Computed values

[r²SCAN+rVV10] hexafluoroacetylacetone (enol) adsorbed on amorphous HfO2 with 6.7 OH per nm², coverage 0.84 per nm², intact (remark: one small patch, and a learned potential made the glass; at best metastable, as a reacted form is lower in r2SCAN+rVV10; a bond of the surface opens): surface distortion energy = 3.16 eV, deformation energy of the adsorbate = 2.33 eV, interaction energy of the strained adsorbate and surface in the distortion/interaction analysis = -6.92 eV, E_c^nl contribution to E_ads = -0.78 eV
[r²SCAN+rVV10] Si(OEt)4 adsorbed on α-cristobalite SiO2(101) with 2.4 OSiMe3 and 2.4 OH per nm², coverage 0.61 per nm², intact (remark: one of several forms of this termination): surface distortion energy = 0.28 eV, deformation energy of the adsorbate = 0.16 eV, interaction energy of the strained adsorbate and surface in the distortion/interaction analysis = -1.35 eV, E_c^nl contribution to E_ads = -0.75 eV
[r²SCAN+rVV10] OH/Si(100)-(2×1)-Cl (one Cl bonded to each dimer atom), coverage 0.85 per nm², intact (remark: at best metastable, as a reacted form is lower in r2SCAN+rVV10; a bond of the surface opens): surface distortion energy = 2.39 eV, deformation energy of the adsorbate = 0.01 eV, interaction energy of the strained adsorbate and surface in the distortion/interaction analysis = -5.15 eV, E_c^nl contribution to E_ads = -0.13 eV, adsorption ΔZPE = 0.13 eV, ω_max of the adsorbate (harmonic) = 3721 cm^-1
[r²SCAN+rVV10] BuSH adsorbed on bare NiAl(110), coverage 1.08 per nm², intact: surface distortion energy = 0.25 eV, deformation energy of the adsorbate = 0.05 eV, interaction energy of the strained adsorbate and surface in the distortion/interaction analysis = -1.26 eV, E_c^nl contribution to E_ads = -0.42 eV
[r²SCAN+rVV10] H2S adsorbed on bare amorphous Al2O3, coverage 0.90 per nm², intact (remark: one small patch, and a learned potential made the glass; at best metastable, as a reacted form is lower in r2SCAN+rVV10): surface distortion energy = 0.26 eV, deformation energy of the adsorbate = 0.01 eV, interaction energy of the strained adsorbate and surface in the distortion/interaction analysis = -1.15 eV, E_c^nl contribution to E_ads = -0.12 eV, adsorption ΔZPE = 0.09 eV, ω_max of the adsorbate (harmonic) = 2642 cm^-1
[r²SCAN+rVV10] atomic oxygen on Ru(0001) precovered with a monolayer of H at fcc hollow sites, coverage 0.99 per nm² (remark: at best metastable, as a reacted form is lower in r2SCAN+rVV10; a bond of the surface opens): surface distortion energy = 1.63 eV, interaction energy of the strained adsorbate and surface in the distortion/interaction analysis = -5.49 eV, E_c^nl contribution to E_ads = -0.12 eV, adsorption ΔZPE = 0.08 eV, ω_max of the adsorbate (harmonic) = 527 cm^-1
[r²SCAN+rVV10] adsorbed PH3 on clean TiN(100), coverage 0.86 per nm², intact (remark: the program warned about an electronic state): surface distortion energy = 0.06 eV, deformation energy of the adsorbate = 0.02 eV, interaction energy of the strained adsorbate and surface in the distortion/interaction analysis = -0.76 eV, E_c^nl contribution to E_ads = -0.20 eV, adsorption ΔZPE = 0.06 eV, ω_max of the adsorbate (harmonic) = 2397 cm^-1
[r²SCAN+rVV10] Br adatom on a bare Ir(111) slab, coverage 0.98 per nm²: surface distortion energy = 0.14 eV, interaction energy of the strained adsorbate and surface in the distortion/interaction analysis = -3.29 eV, E_c^nl contribution to E_ads = -0.27 eV, adsorption ΔZPE = 0.02 eV, ω_max of the adsorbate (harmonic) = 190 cm^-1
[r²SCAN+rVV10] CH2 on clean Cu(111), coverage 1.14 per nm², intact: surface distortion energy = 0.07 eV, deformation energy of the adsorbate = 0.38 eV, interaction energy of the strained adsorbate and surface in the distortion/interaction analysis = -3.69 eV, E_c^nl contribution to E_ads = -0.16 eV, adsorption ΔZPE = 0.12 eV, ω_max of the adsorbate (harmonic) = 3027 cm^-1